Computed values

Sr₃Ca₅N₄F₄ [#8]
functional: DFT-r2SCAN
E_form: -2.2 eV per atom

β-NaS [P63/mmc], +2% biaxial strain in the (0001) plane
functional: DFT-PBEsol
E_strain: 3.116 meV atom⁻¹
half-trace of the in-plane stress tensor (compression negative): 1.397 GPa

SnHf₂SiO₈ [#65], in the unit cell of SnGe₂SiO₈
functional: GW (G0W0@r2SCAN)
calculated direct gap E_g,dir: 4.660 eV

Ba₂Sn₃O₈ [#12], biaxially strained by +1.5% in the (001) plane, cell otherwise fixed
functional: DFT-r2SCAN
calculated energy band gap: 2.7 eV

Cd₃Pt₄Ga [#139]
functional: PET-OMAD-S (machine-learned potential)
remark: without LO-TO splitting
top zone-centre optical mode: 196 cm^-1

Mg₂YAg₃ [#123]
functional: HSE12s
average DOS within approximately ±0.2 eV of the Fermi level: 0.414 states/eV per atom

Sn2Si3 [Imm2]
functional: GFN1-xTB (tight binding)
V/N: 26 Å³ per atom

BaScPt₂Zn [#119]
functional: DFT-HSE06
minimum optical phonon frequency ω_min at the Γ point (imaginary modes negative): 82.71 cm^-1

NbV₃C₄ [#25]
functional: DFT-HSE06
E_form: 0.0 eV per atom

LaPtSi [#109], biaxially strained by -1.5% in the (001) plane, cell otherwise fixed
functional: DFT-r2SCAN
minimum optical phonon frequency ω_min at the Γ point (imaginary modes negative): 74.60 cm^-1

CdSnPAs [#24], (100)-plane biaxial strain: +1%
functional: PET-OMAD-S (machine-learned potential)
remark: without LO-TO splitting
top zone-centre optical mode: 316 cm^-1

Hf₂TaNbC₄ [#25]
functional: DFT-HSE06
calculated energy band gap: 0.0 eV